Computed values

When CoWO3(CO3) (R3, No. 146) is calculated with r2SCAN+U+rVV10, the cell volume per atom is 10.5 Å³ per atom.

We ran r2SCAN on ScV<sub>2</sub>Ge (Cmcm, orthorhombic) and found that its formation enthalpy is -0.48 eV/atom.

We ran r2SCAN on PdHf<sub>2</sub>O<sub>5</sub> (C2, monoclinic) (spin-restricted) and found that its calculated electronic band gap is 0.23 eV.

When Ta<sub>2</sub>ReSi (P4<sub>2</sub>/n, tetragonal) (spin-restricted) is calculated with r2SCAN, the density is 15.06 g/cm^3, the cohesive energy E<sub>c</sub> is 7.51 eV/atom and the density of states at the Fermi energy is 0.453 per eV per atom.

When a (211) slab of TiTc (Pm-3m, cubic) is calculated with r2SCAN, the surface energy σ is 2.84 J/m2.

When Cr<sub>3</sub>Ni<sub>2</sub>C (P4<sub>1</sub>32, cubic) is calculated with r2SCAN, the formation enthalpy is 0.07 eV/atom.

When Cr<sub>2</sub>Mn (P-3m1, trigonal) (double counting: fixed, kelvin: 600) is calculated with PBEsol+DMFT at 600 K with a fixed double counting, paramagnetic, the DMFT bandgap E<sub>g</sub> in the PM phase is 0.0 eV, the largest persistent on-site moment along one axis in the paramagnetic DMFT solution is 2.30 μ_B and the largest DMFT instantaneous local moment m<sub>inst</sub> along the spin quantisation axis is 2.94 μ_B.

We ran r2SCAN+U on Ga2SnVO6 (R3) (remark: the magnetic order is undecided) and found that its max. atomic moment is 2.20 μ_B, its net magnetization is 0.00 T, its Fermi-level spin polarization magnitude is 0.00 % and its energy advantage of parallel spin alignment over the best alternative arrangement is -3 meV per magnetic atom.